DFT results

rev-vdW-DF2//r2SCAN+rVV10 gives the reaction [C6H5N]H* + Hf(NMe2)4 → [C6H5N]Hf(NMe2)3* + HNMe2 (Hf(NMe2)4 = tetrakis(dimethylamido)hafnium) at a full inhibitor layer of aniline (bound by aniline → C6H6N* + ½ H2; 2.7 per nm²), less one molecule per cell, on clean (110) facet of W (1.48 nm² cell) (remark: not checked against measurements) a reaction energy (from the separated reactants to the adsorbed products) of -0.84 eV and a reaction energy (from the separated reactants to the separated products) of -0.98 eV.
transition-state theory on HSE06-D3(BJ)//r2SCAN+rVV10 predicts that the reaction Hf(NMe2)4 → Hf(NMe2)3* + NMe2* (Hf(NMe2)4 = tetrakis(dimethylamido)hafnium) at a full inhibitor layer of bis(dimethylamino)dimethylsilane (bound by SiMe2(NMe2)2 + H* → SiC4H12N* + C2H7N; 2.0 per nm²), less one molecule per cell, on amorphous MoO3 with 4.1 OH/nm² (model of the native oxide on Mo) (1.46 nm² cell, gas at 10 Pa) (remark: not checked against measurements; from a constrained structure, not a true saddle; in the adsorbed product the ligand only bridges to the surface; its electronic state is in doubt; no saddle was found; one patch of a glass that a learned potential made; the product can fall back, so it assumes a further step that takes 1 s; with estimated vibrations) has a log10 of the net rate per site in s⁻¹, ignoring competing reactions (150 °C) of -7.5, a log10 of the net rate per site in s⁻¹, ignoring competing reactions (250 °C) of -6.0 and a log10 of the net rate per site in s⁻¹, ignoring competing reactions (350 °C) of -6.5.
transition-state theory on r2SCAN+rVV10 gives the reaction O-H* + Mo(NMe2)4 → O-Mo(NMe2)3* + HNMe2 (Mo(NMe2)4 = tetrakis(dimethylamido)molybdenum) at a full inhibitor layer of bis(dimethylamino)dimethylsilane (bound by SiMe2(NMe2)2 + H* → SiC4H12N* + C2H7N; 2.1 per nm²), less one molecule per cell, on a-SiO2 (4.1 OH/nm²) (1.45 nm² cell, gas at 10 Pa) (remark: not checked against measurements; one patch of a glass that a learned potential made; the reference layer relaxed to a lower form; the slab has a lower form; with estimated vibrations) a Arrhenius activation energy of the reaction from the adsorbed state (250 °C) of 0.35 eV, a log10 of the prefactor of the reaction from the adsorbed state in s⁻¹ (250 °C) of 11.1, a log10 of the rate constant of the reaction from the adsorbed state in s⁻¹ (250 °C) of 7.7, a log10 of the reverse rate constant in s⁻¹ (250 °C) of 7.9 and a log10 of the reaction probability per collision (250 °C) of -5.4.
r2SCAN+rVV10 gives tetrakis(dimethylamido)hafnium adsorbed on a full inhibitor layer of 1-octanethiol (bound by OctSH + OH* → C8H17S* + H2O; 4.2 per nm²), less one molecule per cell, on amorphous HfO2 with 6.7 OH per nm² (1.19 nm² cell) (remark: one patch of a glass that a learned potential made) a shortest distance from the molecule's H to an inhibitor's H of 2.21 Å, a height of the precursor's Hf above the undisturbed layer's top heavy atom of 0.8 Å and a net Bader charge of the adsorbed molecule of 0.02 e.
transition-state theory on r2SCAN+rVV10 gives the reaction Ru(tmm)(CO)3 → C7H5O3Ru* + H* (by C-H scission; Ru(tmm)(CO)3 = tricarbonyl(trimethylenemethane)ruthenium) at a full inhibitor layer of butyltrihydroxysilane (bound by Si(nBu)(OH)3 → SiC4H11O3* + ½ H2; 5.1 per nm²), less one molecule per cell, on clean (0001) facet of Ru (1.57 nm² cell, gas at 10 Pa) (remark: not checked against measurements; an unconfirmed saddle; assumes that the H is carried off; the reference layer relaxed to a lower form; with estimated vibrations) a log10 of the net rate per site in s⁻¹, ignoring competing reactions (150 °C) of -8.2, a log10 of the net rate per site in s⁻¹, ignoring competing reactions (250 °C) of -6.9 and a log10 of the net rate per site in s⁻¹, ignoring competing reactions (350 °C) of -5.9.
transition-state theory on optB88-vdW//r2SCAN+rVV10 predicts that the reaction Ru(EtCp)2 → C14H17Ru* + H* (by C-H scission, on the surface's metal atoms; Ru(EtCp)2 = bis(ethylcyclopentadienyl)ruthenium) at a full inhibitor layer of 1-octanethiol (bound by OctSH → C8H17S* + ½ H2; 5.6 per nm²), less one molecule per cell, on clean TiN (100) facet (1.78 nm² cell, gas at 10 Pa) (remark: not checked against measurements; from a constrained structure, not a true saddle; the reference layer relaxed to a lower form; with estimated vibrations) has a Arrhenius activation energy of the reaction from the adsorbed state (250 °C) of 2.96 eV, a log10 of the rate constant of the reaction from the adsorbed state in s⁻¹ (250 °C) of -15.0 and a log10 of the reaction probability per collision (250 °C) of -26.7.
transition-state theory on optB88-vdW//r2SCAN+rVV10 predicts that the reaction Ru(EtCp)2 → Ru(EtCp)* + EtCp* (Ru(EtCp)2 = bis(ethylcyclopentadienyl)ruthenium) at a full inhibitor layer of butyltrihydroxysilane (bound by Si(nBu)(OH)3 → SiC4H11O3* + ½ H2; 5.4 per nm²), less one molecule per cell, on clean (111) facet of Cu (1.48 nm² cell, gas at 10 Pa) (remark: not checked against measurements; a surface atom is drawn up, over an unknown barrier; from a constrained structure, not a true saddle; the final products' energy is unknown; the inhibitors move aside, over an unknown barrier; the reference layer relaxed to a lower form; with estimated vibrations) has a log10 of the net rate per site in s⁻¹, ignoring competing reactions (150 °C) of -34.2, a log10 of the net rate per site in s⁻¹, ignoring competing reactions (250 °C) of -27.7 and a log10 of the net rate per site in s⁻¹, ignoring competing reactions (350 °C) of -23.3.
transition-state theory on HSE06-D3(BJ)//r2SCAN+rVV10 predicts that HfCl4 adsorbed on a full inhibitor layer of aniline (bound by aniline → aniline*; 0.9 per nm²) on non-crystalline Al2O3 with an areal fluorine density of 7.2 atoms nm⁻² (1.11 nm² cell, gas at 10 Pa) (remark: not checked against measurements; one patch of a glass that a learned potential made; the slab has a lower form; with estimated vibrations) has a log10 of the equilibrium fractional coverage by the intact molecule, ignoring reactions (250 °C) of -0.6.
rev-vdW-DF2//r2SCAN+rVV10 gives the reaction MoCl5 → MoCl4* + Cl* on bare β-Mo2N(001) (1.44 nm² cell) (remark: not checked against measurements; its electronic state is in doubt; r2SCAN+rVV10's magnetism here may be an artefact; the slab has a lower form) a reaction energy (from the separated reactants to the adsorbed products, with the surface annealed) of -6.90 eV.
transition-state theory on HSE06-D3(BJ)//r2SCAN+rVV10 predicts that HfCl4 adsorbed on a full inhibitor layer of acetylacetone (enol) (bound by Hacac + OH* → C5H7O2* + H2O; 2.8 per nm²), less one molecule per cell, on Cu2O(100) with 5.6 bridging OH/nm² (model of native copper oxide) (1.43 nm² cell) (remark: not checked against measurements; with estimated vibrations) has a Arrhenius activation energy of molecular desorption (250 °C) of 2.19 eV, a log10 of the rate constant of molecular desorption in s⁻¹ (150 °C) of -8.9, a log10 of the rate constant of molecular desorption in s⁻¹ (250 °C) of -3.9 and a log10 of the rate constant of molecular desorption in s⁻¹ (350 °C) of -0.6.
transition-state theory on HSE06-D3(BJ)//r2SCAN+rVV10 predicts that the reaction MoH(C5H5)2* + H2 → MoH2(C5H5)* + CpH on amorphous TiO2 surface with an OH density of 4.1 nm⁻² and chemisorbed O-MoH(C5H5)2* formed when MoCp2H2 reacts at O-H* and releases H2 (1.46 nm² cell, gas at 10 Pa) (remark: not checked against measurements; a lower path may exist; one patch of a glass that a learned potential made; the adsorbed and transition states count from slightly different forms of the surface; the reference surface relaxed to a lower form; the surface rearranged as it relaxed; with estimated vibrations) has a log10 of the rate constant of the reaction from the adsorbed state in s⁻¹ (250 °C) of -5.7.
optB88-vdW//r2SCAN+rVV10 predicts that the reaction Ru(EtCp)2 → C14H17Ru* + H* (by C-H scission; Ru(EtCp)2 = bis(ethylcyclopentadienyl)ruthenium) at a full inhibitor layer of aniline (bound by aniline → C6H6N* + ½ H2; 4.3 per nm²), less one molecule per cell, on clean NiAl (110) facet (0.92 nm² cell) (remark: not checked against measurements) has a transition-state energy (relative to the separated reactants) of 0.93 eV, a shift of the transition-state energy by the inhibitor (inhibited less uninhibited surface, each at its best site) of 0.97 eV and a reaction energy (from the separated reactants to the adsorbed products) of -0.40 eV.
transition-state theory on optB88-vdW//r2SCAN+rVV10 predicts that the reaction MoOF3* + H2 → MoHF3(OH)* on AlN(0001) surface (3/4 ML NH2 + 1/4 ML NH3 atop Al) bearing N-MoOF3* formed from N-H* and MoOF4 with release of HF (1.00 nm² cell, gas at 10 Pa) (remark: not checked against measurements; the adsorbed and transition states count from slightly different forms of the surface; the polar slab has an unscreened field; the precursor's own reaction is doubtful; the reference surface relaxed to a lower form; with estimated vibrations) has a log10 of the rate constant of the reaction from the adsorbed state in s⁻¹ (250 °C) of -7.4.
r2SCAN+rVV10 gives the reaction C4H9S* → C4H8 + S* + H* at a full inhibitor layer of butanethiol (bound by BuSH → C4H9S* + ½ H2; 5.0 per nm²) on Mo(110), with half a layer of O in threefold hollows (2×1) (1.82 nm² cell) a Bader charge of the reacting O atom at the transition state of -1.11 e, a Bader charge of the reacting S atom at the transition state of -0.71 e and a Bader charge of the reacting H atom at the transition state of 0.39 e.
transition-state theory on rev-vdW-DF2//r2SCAN+rVV10 gives the reaction Ru(EtCp)2 → C14H17Ru* + H* (by C-H scission; Ru(EtCp)2 = bis(ethylcyclopentadienyl)ruthenium) at a full inhibitor layer of butanethiol (bound by BuSH → C4H9S* + ½ H2; 7.0 per nm²) on clean (111) facet of Rh (0.99 nm² cell, gas at 10 Pa) (remark: not checked against measurements; a surface atom is drawn up, over an unknown barrier; from a constrained structure, not a true saddle; its electronic state is in doubt; r2SCAN+rVV10's magnetism here may be an artefact; the final products' energy is unknown; with estimated vibrations) a log10 of the net rate per site in s⁻¹, ignoring competing reactions (150 °C) of -57.1, a log10 of the net rate per site in s⁻¹, ignoring competing reactions (250 °C) of -46.5 and a log10 of the net rate per site in s⁻¹, ignoring competing reactions (350 °C) of -39.2.
transition-state theory on HSE06-D3(BJ)//r2SCAN+rVV10 predicts that bis(N,N'-diisopropylacetamidinato)cobalt adsorbed on a-Si3N4 slab terminated by NH2 (4.3 nm⁻²) and NH (4.3 nm⁻²) (2.33 nm² cell) (remark: not checked against measurements; one patch of a glass that a learned potential made; the slab has a lower form) has a Arrhenius activation energy of molecular desorption (250 °C) of 1.29 eV, a log10 of the rate constant of molecular desorption in s⁻¹ (150 °C) of 4.0, a log10 of the rate constant of molecular desorption in s⁻¹ (250 °C) of 7.0, a log10 of the rate constant of molecular desorption in s⁻¹ (350 °C) of 8.9 and a log10 of the rate constant of molecular desorption in s⁻¹ (450 °C) of 10.3.
transition-state theory on rev-vdW-DF2//r2SCAN+rVV10 gives the reaction Ge-H* + MoOCl4 → Ge-Cl* + MoHOCl3 on Si0.5Ge0.5(100)-(2×1) with the dangling bond of each dimer atom saturated by one H (1.22 nm² cell, gas at 10 Pa) (remark: this method missed its lab check on sticking probabilities; an electron probably moves on adsorption; one random arrangement of the alloy; with estimated vibrations) a log10 of the rate constant of the reaction from the adsorbed state in s⁻¹ (250 °C) of 4.9.
optB88-vdW//r2SCAN+rVV10 predicts that the reaction MoO2(acac)2 → C10H13MoO6* + H* (by C-H scission, on the surface's metal atoms; MoO2(acac)2 = bis(acetylacetonato)dioxomolybdenum) on bare cubic-phase TaN(100) with a distortion (1.54 nm² cell) (remark: r2SCAN+rVV10 missed its lab check on barriers; a structure isn't fully relaxed; crowded by its periodic images; its electronic state is in doubt; other bonds change too; the adsorbed molecule has a nearly broken bond; the ideal slab's distortion is peculiar to this cell) has an activation barrier (from the adsorbed state) of 0.47 eV.
rev-vdW-DF2//r2SCAN+rVV10 gives the reaction HfCl4 → HfCl3* + Cl* at a full inhibitor layer of (dimethylamino)trimethylsilane (bound by SiMe3(NMe2) → SiC5H14N* + H*; 2.7 per nm²) on CoSi2(111) (bare, Si-Co-Si termination) (1.10 nm² cell) (remark: not checked against measurements; a surface atom is drawn up, over an unknown barrier; the top may be a constrained point on the way into the layer) a transition-state energy (relative to the separated reactants) of 1.41 eV and a shift of the transition-state energy by the inhibitor (inhibited less uninhibited surface, each at its best site) of 2.21 eV.
RPBE//r2SCAN+rVV10 gives the reaction Ru(acac)2(CO)2 → Ru(acac)(CO)2* + acac* (Ru(acac)2(CO)2 = bis(acetylacetonato)dicarbonylruthenium) on clean (111) facet of Pt (1.67 nm² cell) (remark: not checked against measurements; its electronic state is in doubt) a reaction energy (from the separated reactants to the adsorbed products) of 0.88 eV.